Calculated properties

## CsRbF2 (space group P4/mmm)
PET-MAD-S 1.6 (machine-learned potential) results
mixing energy relative to RbF and CsF in the Fm3̄m structure: 19.49 meV per atom